Computed values

hybrid DFT (HSE06) gives interstitial C in monoclinic HfO2 [P21/c] (charge +3, spin 1/2, about C1 symmetry, nucleus: O with 4 Hf at 2.10 to 2.26 Å, 3.01 Å from the atom with the most spin) (remark: this charge is never the stable one) a ¹⁷O HFC principal value Aii (lowest in magnitude) of -2.39 MHz, an oxygen-17 hyperfine interaction tensor eigenvalue with the middle absolute value of -2.47 MHz, a largest-magnitude principal value of the ¹⁷O hyperfine tensor of -10.9 MHz and a core-polarization contribution to the ¹⁷O isotropic hyperfine coupling constant of 2.05 MHz. LAK on r2SCAN geometries gives an O atom (bonded to 2 Ga and 2 Zn at 1.87 to 2.08 Å) in non-crystalline In–Ga–Zn oxide with [In]:[Ga]:[Zn] = 1:1:4 (quenched sample no. 4, free of defects) (remark: such values missed their lab check; a learned potential made the glass) a ¹⁷O C_Q of -2.47 MHz. DFT (r2SCAN) gives an O atom (neighbours In at 2.11 Å (which has 6 O), In at 2.12 Å (6 O), In at 2.14 Å (5 O), In at 2.32 Å (6 O); 3.54 Å from the defect) at an O vacancy (charge +2; the missing O was bonded to 3 In; nearest metals In at 1.9 Å, In at 2.2 Å, In at 2.6 Å, In at 3.5 Å and In at 3.7 Å) in non-crystalline In–Ga–Zn oxide with [In]:[Ga]:[Zn] = 10:1:1 (remark: such values missed their lab check; a learned potential made the glass; the structure isn't a minimum in HSE06; includes a lasting rearrangement of the glass) a ¹⁷O C_Q of 2.23 MHz and an EFG asymmetry parameter η of 0.63. DFT (r2SCAN) predicts that chromium replacing gold at the intrinsic stacking fault on the (111) plane in Au [Fm-3m, No. 225] has a Bader charge of Cr at the site nearest the fault plane of 1.02 e, a nearest-neighbour distance of Cr at the site closest to the fault plane of 2.885 Å, a QTAIM charge of Cr at a site remote from the fault of 1.03 e, a dNN(Cr) far from the fault of 2.885 Å and a V_rel (far from the fault) of -1.8 Å³. r2SCAN ΔSCF gives the vacancy–hydrogen complex (Vac_{O}–H_{i}) in sinoite (Si2N2O) (charge -1, atom: Si with 1 H at 1.55 Å, 3 N at 1.79 to 2.02 Å and 1 Si at 2.45 Å, 1.2 Å from the defect) (remark: such values missed their lab check; the frozen core may make Si's shifts 10 to 20% too large) a Si 2p binding energy shift with respect to the pristine bulk of -1.94 eV, a Si 2p BE shift due to initial-state effects, relative to the perfect lattice of -1.30 eV and a ΔEB(Si 2p) due to final-state effects (vs. the pristine host) of -0.64 eV. harmonic transition-state theory on rev-vdW-DF2 predicts that the Cl-elimination step cyclo[C(CH2CH3)(SiCl2)CHCHCHCH]* → cyclo[C(CH2CH3)(SiCl)CHCHCHCH]* + Cl* on a NiSi(111) slab with Ni/Si termination (remark: this method missed its lab check on barriers; the saddle has no imaginary mode on a rigid slab; the barrier may be too low, as DFT didn't follow the whole path) has a log10 of the forward rate coefficient in s⁻¹ at 200 °C of 10.5, a log10 of the forward rate coefficient in s⁻¹ at 300 °C of 10.9 and a log10 of the forward rate coefficient in s⁻¹ at 400 °C of 11.1. r2SCAN+rVV10 predicts that SiMe2(NMe2)2 adsorbed on bare TiN(100) (intact molecule, surface coverage 0.86 nm^-2) has a shortest bond length between an N atom of the adsorbate and an Ti atom of the surface of 2.50 Å, a maximum change in Si–N bond length upon adsorption of 0.065 Å, a maximum change in C–N bond length upon adsorption of 0.035 Å and a maximum change in Si–C bond length upon adsorption of -0.012 Å. r2SCAN+rVV10 predicts that the reaction O-H* + Hf(MeCp)2Me2 → O-Hf(MeCp)2Me* + CH4 (Hf(MeCp)2Me2 = dimethylbis(methylcyclopentadienyl)hafnium) at a full inhibitor layer of acetic acid (bound by AcOH + OH* → C2H3O2* + H2O; 3.4 per nm²) on OH-terminated amorphous SiO2 (4.1 OH nm⁻²) (1.45 nm² surface unit cell) (remark: not checked against measurements; one patch of a glass that a learned potential made; the slab has a lower form) has an ETS − E(separated reactants) of 0.74 eV, an Ea from the adsorbed state of 1.61 eV, a change in transition-state energy on inhibition, inhibited minus uninhibited, most favourable site on each surface of 1.26 eV and an E(separated products) − E(separated reactants) of -1.07 eV. rev-vdW-DF2 gives COOH(a) → CO(a) + OH(a), CoSi(100), Co/Si termination (remark: this method missed its lab check; the saddle is mainly another motion than the bond's breaking) an Ea from the adsorbed reactant of 0.63 eV. RPBE//rev-vdW-DF2 predicts that F atom transfer from adsorbed AlClF2 to the Al-terminated RuAl(100) surface, leaving AlClF* has an Ea from the adsorbed reactant of 1.04 eV and a transition-state energy relative to the gas-phase reactant of -1.06 eV. DFT (r2SCAN) gives a Ga atom (bonded to 6 O; 3.90 Å from the defect) at an O vacancy holding two H (charge 0; as two H on metals; the missing O was bonded to 3 In and 1 Zn; nearest metals In at 2.1 Å, In at 2.1 Å, In at 2.1 Å, In at 3.3 Å and In at 3.8 Å) in non-crystalline In–Ga–Zn oxide with [In]:[Ga]:[Zn] = 4:1:1 (remark: such values missed their lab check; a learned potential made the glass; includes a lasting rearrangement of the glass) a ⁷¹Ga NMR quadrupolar coupling parameter C_Q of -22.4 MHz and an EFG asymmetry parameter η of 0.66. harmonic transition-state theory on r2SCAN+rVV10//rev-vdW-DF2 predicts that the reaction SiH2I* → SiH2* + I* on Si-terminated PtSi(011) (axes b < a < c) (remark: the same calculation in rev-vdW-DF2 missed its lab check on barriers) has a log10 of the forward rate coefficient in s⁻¹ at 200 °C of 9.3, a log10 of the forward rate coefficient in s⁻¹ at 300 °C of 9.9, a log10 of the forward rate coefficient in s⁻¹ at 400 °C of 10.3 and a base-10 logarithm of the per-site reverse rate constant in s⁻¹ at 300 °C and unit coverages of 6.2. HSE06-D3//r2SCAN+rVV10 predicts that atomic H adsorbed on amorphous Si3N4 with 4.3 F and 4.3 NH per nm² (coverage 0.86 per nm²) (remark: not checked against measurements; one small patch, and a learned potential made the glass; the surface is metastable, as it has a lower form) has a binding energy to the surface (negative if bound) of -0.73 eV and an adsorption energy referenced to half a gas-phase H2 molecule of 1.54 eV. DD-RSH-CAM predicts that silicon-site strontium (SrSi) in 4H-SiC [P6_3mc, No. 186] (substitutional site 2a, coordination number 4 with C ligands, mean bond length at the site 1.88 Å) has a most positive stable charge of 2 e and a minimum stable charge q_min of -2 e. DFT (PBEsol) gives the Sc adatom on Al/Sc-terminated C15 Al2Sc(110) (ideal cut, lowest-energy termination) (remark: the same calculation in r2SCAN missed its lab check on pure metals' adatoms; its lowest form is Sc on Al's site plus Al adatom; a lower path may exist; no saddle was resolved above the path's highest minimum; the saddle point is unconfirmed; uses lower magnetic states in which it wasn't relaxed; this ideal face wouldn't be stable in equilibrium) a hopping barrier across [-110] of 2.09 eV, a diffusion activation energy normal to [-110], including the defect formation energy, for the stoichiometric crystal at 300 °C of 2.77 eV and a migration barrier across [-110] relative to the lowest metastable state on the path of 1.71 eV. ωB97M-V/C-PCM//B3LYP-D4 with no outer waters predicts that the aqueous equilibrium [Co(H2O)6]²⁺ + CO3²⁻ ⇌ [Co(CO3)(H2O)4] + 2 H2O (ligand, in any protonation state: carbonate) (remark: the same calculation in ωB97M-V/SMD missed its lab check) has a decadic logarithm of the complexation constant at 25 °C of 25.3. DFT (r2SCAN) gives tetragonal Hf0.5Zr0.5O2 in P42/nmc with Ge at 6.25% of the cation sites and uncompensated O vacancies at 1.56% of the O sites (zero external stress, random alloy modelled by one Hf15Zr15Ge2O63 SQS) (remark: the same calculation in r2SCAN+rVV10 missed its lab check; the tetragonal cell is distorted, and is tetragonal only on average) a ΔE vs. Pca2_1 of 4.3 meV per formula unit. HSE06 on r2SCAN geometries gives an O atom (bonded to 1 In and 2 Ga; 2.74 Å from the defect) at an O vacancy holding one H (charge +1; as H on metal; the missing O was bonded to 3 In and 1 Ga; nearest metals In at 2.0 Å, Ga at 2.0 Å, In at 2.7 Å, In at 3.3 Å and Ga at 3.6 Å) in non-crystalline In–Ga–Zn oxide with [In]:[Ga]:[Zn] = 2:1:1 (remark: such values missed their lab check; a learned potential made the glass) a ¹⁷O C_Q of 5.19 MHz. r2SCAN with HSE06 band edges + a polaron self-interaction correction gives a fluorine interstitial defect (F_{i}) in C-type Dy2O3 (remark: a lower state may be missing) a zero-phonon line energy E_ZPL for capture of an electron by the defect with charge 0 of 4.51 eV, a structural relaxation energy after a defect of charge 0 captures an electron of 1.16 eV, a mean phonon energy ħω for electron capture at q = 0 of 46 meV, a HR factor S, lower limit (e⁻ capture, charge state 0) of 25.3, a classical ΔEb for nonradiative electron capture at charge 0 of 2.41 eV and a spectral width of the emission at T = 300 K (e⁻ capture, initial q = 0) of 0.64 eV. r2SCAN+rVV10 predicts that Pca2_1 HfO2:Mo with 12.5% Mo and 6.25% charge-compensating vacancies, both on the cation sublattice (zero external stress, random alloy modelled by one Hf26Mo4O64 SQS) has a mean static dielectric constant at fixed strain of 25.5, a long-axis (a) static dielectric constant, strain-clamped of 21.3, a static dielectric tensor component ε22 at constant strain of 26.9 and a clamped static relative permittivity along the polar axis c of 28.2. harmonic transition-state theory on RPBE//rev-vdW-DF2 gives the dissociation of adsorbed WO((CH3)3CN) into adsorbed WO and adsorbed (CH3)3CN on W(110) (remark: an earlier saddle may be higher) a log10 of the forward rate coefficient in s⁻¹ at 200 °C of 0.0, a log10 of the forward rate coefficient in s⁻¹ at 300 °C of 2.1, a log10 of the forward rate coefficient in s⁻¹ at 400 °C of 3.7 and a base-10 logarithm of the per-site reverse rate constant in s⁻¹ at 300 °C and unit coverages of 3.8. r2SCAN-D4//ωB97X-D3(BJ) gives the gas-phase dissociative ionization e⁻ + BMe(OMe) → B(OMe)⁺ + CH3 + 2 e⁻ (remark: not checked against measurements) a thermodynamic threshold (T = 0 K) of 11.24 eV. hybrid DFT (HSE06) gives a molybdenum interstitial defect (Mo_{i}) in cubic Y2O3 [Ia-3, No. 206] a nearest-neighbor Mo-O distance (charge state +6) of 1.90 Å, a nearest-neighbor Mo-O distance (charge state +5) of 1.87 Å, a nearest-neighbor Mo-O distance (charge state +4) of 2.00 Å, a nearest-neighbor Mo-O distance (charge state +3) of 2.12 Å, a nearest-neighbor Mo-O distance (charge state +2) of 2.17 Å and a nearest-neighbor Mo-O distance (charge state +1) of 2.25 Å. r2SCAN+rVV10 predicts that a 4-layer stack of BN in Ab Bc Ca Ab stacking (registry given bottom first, anions in caps) (remark: not checked against measurements) has an electrostatic potential offset of layer 2 relative to layer 1 (averaged over each layer's atoms, layers labelled from the bottom) of 142.5 mV, a 2D electron density gained by layer 2 from layer 1 beneath it of -3.26 ×10¹² cm⁻², an electrostatic potential offset of layer 3 relative to layer 2 (averaged over each layer's atoms, layers labelled from the bottom) of 123.3 mV, a 2D electron density gained by layer 3 from layer 2 beneath it of -3.18 ×10¹² cm⁻², an electrostatic potential offset of layer 4 relative to layer 3 (averaged over each layer's atoms, layers labelled from the bottom) of 94.0 mV and a 2D electron density gained by layer 4 from layer 3 beneath it of -2.93 ×10¹² cm⁻². ωB97M-V/SMD//B3LYP-D4 predicts that the aqueous cleavage of the Si-As bond of SiH2(OH)-AsH2 (a cluster model of arsenic-doped silicon) by F⁻ (3 extra explicit H2O, [etchant] = 1 M, associative pathway) (remark: this method missed its lab check; the change with temperature is unreliable) has a ΔG‡(80 °C, largest rise from reactants or any earlier minimum) of 54.3 kJ/mol and a log10 of the Eyring rate constant per bond (s⁻¹) at 80 °C and 1 M etchant of 4.8. r2SCAN+rVV10 gives the band of the Ge-H stretch of GeH bonded to three Si (one mode per cell) at the reacting site before the step I* + H* → HI(g) (at facing atoms of two dimer rows (Si-I and Ge-H)) on otherwise H-covered Si(001)-2×1 (2.4 nm² cell) a mean bond distance of the stretching bonds of 1.536 Å and a longitudinal Cartesian force constant between the bonded atoms of 15.3 eV/Å². hybrid DFT (HSE06) gives lanthanum-doped wurtzite AlN (16.7% of cation sites) with dopants only in alternate basal planes (Al40La8N48 supercell, zero stress) (remark: this method missed its lab check) a calculated bandgap energy (counting any defect levels) of 3.24 eV. r2SCAN ΔSCF on HSE06 geometries predicts that a Si atom (bonded to 4 O at 1.57 to 1.70 Å; 0.1 Å into the amorphous InGaZnO4 from the interface) in a stack of a-SiO2/a-InGaZnO4 stack (remark: atoms' shifts narrowly missed their lab check; one small model of the interface; the frozen core made Si's shifts 12% too large in test molecules; includes this model's interface dipole) has a core-level shift (CLS) of Si 2p from its mean binding energy at interior sites of the amorphous SiO2 of -0.76 eV. PBEsol (partly with r2SCAN force constants) + T-matrix and Boltzmann transport gives zinc-site calcium (CaZn) in ZnO (charge state 0, orientational average) (remark: the same calculation in r2SCAN missed its lab check) a critical defect concentration for a 10% drop in κL at 300 K of 4.2e+19 cm^-3 and a critical defect concentration for a 50% drop in κL at 300 K of 7.1e+20 cm^-3. r2SCAN ΔSCF on r2SCAN+rVV10 geometries gives a C atom (bonded to 2 H, O and C; one of 4 alike) of intact adsorbed Si(OEt)4 on adsorbate-free Ru(0001) (adsorbed at a surface density of 0.99 × 10¹⁴ per cm²) (remark: not checked against measurements) an initial-state part of the C 1s shift (relative to C bonded to 2 H, O and C in gaseous Si(OEt)4, after adding the adsorbate-free surface's work function) of 2.27 eV. r2SCAN+rVV10 gives a freestanding (100)-oriented antipolar Pbca ZrO2 thin film with a thickness of 6 cation layers (indexing cell 10.1 Å × 5.3 Å × 5.1 Å, H2O uptake of 3 per 27 Å² per side) (remark: not checked against measurements; some molecules are loosely bound and turn easily; sensitive to the arrangement of H) an absolute vacuum-level difference between the two surfaces of 0.01 eV and a change in ionization potential relative to the bare film (from the bulk VBM, averaged over both surfaces) of -1.28 eV. scalar-relativistic r2SCAN gives an isolated pair of neutral O and Rb atoms (lowest electronic state found, the interaction energy over the bare nuclei's repulsion) (remark: not checked against measurements) a screening function χ at an internuclear separation of 0.15 Å of 0.346, a screening function χ at an internuclear separation of 0.2 Å of 0.269, a screening function χ at an internuclear separation of 0.25 Å of 0.216, a screening function χ at an internuclear separation of 0.3 Å of 0.172, a screening function χ at an internuclear separation of 0.35 Å of 0.137 and a screening function χ at an internuclear separation of 0.4 Å of 0.110.